Computed values

Calculations on the reaction Ru(C2H5)Cp(CO)2* → Ru(C2H5)Cp(CO)* + CO* on Ru(10-15) precovered with 8.9 CO per nm² (1.69 nm² cell) with rev-vdW-DF2 (remark: this method missed its lab check on clean surfaces' barriers; any barrier to entering the layer is left out) yield an apparent activation energy relative to the gas-phase reactant of -1.54 eV. With r2SCAN+rVV10//rev-vdW-DF2, we obtain for the reaction Rh(Me-amd)(CO)2* → Rh(CH3NC(CH3)NCH2)(CO)2* + H* on Rh(111) precovered with 7.6 CO per nm² (1.57 nm² cell, Me-amd: N,N'-dimethylacetamidinate) (remark: the same calculation in rev-vdW-DF2 missed its lab check on clean surfaces' barriers; any barrier to entering the layer is left out; the slab's lower magnetic state isn't used) an apparent activation energy relative to the gas-phase reactant of -2.82 eV. With RPBE//rev-vdW-DF2, we obtain for the reaction chd* → cyclo[CH2CHCHCHCHCH]* + H* on Mo(110) precovered with 1.1 PhMe per nm² (1.75 nm² cell, chd: 1,3-cyclohexadiene) (remark: any barrier to entering the layer is left out) an apparent activation energy relative to the gas-phase reactant of -0.60 eV. Calculations on the reaction Ir(EtCp)(chd)* → Ir(chd)* + (EtCp)* on Ir(111) precovered with 3.7 NH per nm² (1.61 nm² cell, chd: 1,3-cyclohexadiene) with RPBE//rev-vdW-DF2 (remark: the layer has a lower arrangement that the search missed; the search may have missed a lower arrangement of the layer; any barrier to entering the layer is left out; DFT didn't follow the whole path; the saddle is mainly another motion than the bond's breaking) yield an apparent activation energy relative to the gas-phase reactant of 2.82 eV. Calculations on the reaction AlH(CH3)2* → Al(CH3)2* + H* on Al-terminated γ-TiAl(110) precovered with 7.3 I per nm² (slab area 1.37 × 10⁻¹⁴ cm² per cell) with optB88-vdW//rev-vdW-DF2 (remark: the same calculation in rev-vdW-DF2 missed its lab check on clean surfaces' barriers; the layer has a lower arrangement that the search missed; the surface itself rearranges; counts from the reactant's rearranged layer; the search may have missed a lower arrangement of the layer; may include a further rebuilding of the surface; the barrier may be too low, as DFT didn't follow the whole path; any barrier to entering the layer is left out) yield an apparent activation energy relative to the gas-phase reactant of -0.75 eV. With RPBE//rev-vdW-DF2, we obtain for the reaction CoCp(CO)2* → CoCp(CO)* + CO* on Si-terminated CoSi2(111) precovered with 5.4 CH3 per nm² (slab area 1.49 × 10⁻¹⁴ cm² per cell) (remark: the surface itself rearranges) an apparent activation energy relative to the gas-phase reactant of 1.02 eV and a ΔE$_{TS}$ relative to the clean surface (gas-phase reference for both) of -0.08 eV. With r2SCAN+rVV10//rev-vdW-DF2, we obtain for the surface step Al(acac)(CH$_{3}$)$_{2}$* → Al(acac)(CH$_{3}$)* + CH$_{3}$* over Pt(111) (acac: acetylacetonate) (remark: the same calculation in rev-vdW-DF2 missed its lab check) an apparent activation energy relative to the gas-phase reactant of -1.98 eV. With r2SCAN+rVV10//rev-vdW-DF2, we obtain for the reaction CoH(PF3)4* → Co(PF3)4* + H* on Co/Si-terminated CoSi(100) precovered with 3.8 I per nm² (1.56 nm² cell) (remark: the same calculation in rev-vdW-DF2 missed its lab check on clean surfaces' barriers; the search may have missed a lower arrangement of the layer; any barrier to entering the layer is left out; the slab's lower magnetic state isn't used) an apparent activation energy relative to the gas-phase reactant of -0.08 eV. With optB88-vdW//rev-vdW-DF2, we obtain for the reaction Al(EtCp)* → Al* + (EtCp)* on Al-terminated NiAl(100) (remark: the same calculation in rev-vdW-DF2 missed its lab check; the barrier may be far too high, as the path may not begin at the reactant's lowest pose) an apparent activation energy relative to the gas-phase reactant of -2.16 eV. With rev-vdW-DF2, we obtain for the reaction SiH2Cl2* → SiHCl2* + H* on Si-terminated tetragonal WSi2(112) precovered with 14.5 O per nm² (1.24 nm² cell) (remark: this method missed its lab check on clean surfaces' barriers; the layer has a lower arrangement that the search missed; the barrier may be too high, as the path starts above the reactants' lowest state; the surface itself rearranges; the layer rearranges into a higher form than its reference, and a lower one may exist; may include a further rebuilding of the surface) an apparent activation energy relative to the gas-phase reactant of 2.15 eV and a ΔE$_{TS}$ relative to the clean surface (gas-phase reference for both) of 2.28 eV. Calculations on the reaction SiH2I2* → SiHI2* + H* on Si-terminated NiSi2(111) precovered with 1.7 PF3 per nm² (1.15 nm² cell) with RPBE//rev-vdW-DF2 (remark: any barrier to entering the layer is left out) yield an apparent activation energy relative to the gas-phase reactant of 0.96 eV. With r2SCAN+rVV10//rev-vdW-DF2, we obtain for the reaction TiCpCl3* → TiCpCl2* + Cl* on Si-terminated C54-TiSi2(111) precovered with 17.6 Ti per nm² (slab area 1.36 × 10⁻¹⁴ cm² per cell) (remark: the same calculation in rev-vdW-DF2 missed its lab check on clean surfaces' barriers) an apparent activation energy relative to the gas-phase reactant of -4.57 eV. Calculations on the reaction Ru(dmbd)(CO)3* → Ru(CH3C(CH2)C(CH2)CH2)(CO)3* + H* on Al-terminated RuAl(100) precovered with 22.3 Ru per nm² (1.61 nm² cell, dmbd: 2,3-dimethylbutadiene) with RPBE//rev-vdW-DF2 (remark: the search may have missed a lower arrangement of the layer) yield an apparent activation energy relative to the gas-phase reactant of -2.41 eV. Calculations on MoO$_{2}$Cl$_{2}$* → MoOCl$_{2}$* + O* on Mo-precovered, Si-terminated Mo$_{3}$Si(110) (17.7 Mo/nm²) (slab area 1.35 × 10⁻¹⁴ cm² per cell) with RPBE//rev-vdW-DF2 (remark: the barrier may be far too high, as the path may not begin at the reactant's lowest pose) yield an apparent activation energy relative to the gas-phase reactant of -4.94 eV. Calculations on dissociation of adsorbed SiH$_{3}$CH$_{3}$ into adsorbed CH$_{3}$ and SiH$_{3}$ on the Si-terminated (112) surface of tetragonal MoSi$_{2}$ carrying 12.1 O atoms per nm² (slab area 1.24 × 10⁻¹⁴ cm² per cell) with r2SCAN+rVV10//rev-vdW-DF2 (remark: the same calculation in rev-vdW-DF2 missed its lab check on clean surfaces' barriers; the layer has a lower arrangement that the search missed; the surface itself rearranges; may include a further rebuilding of the surface; only an estimate, as no saddle converged) yield an apparent activation energy relative to the gas-phase reactant of 0.43 eV.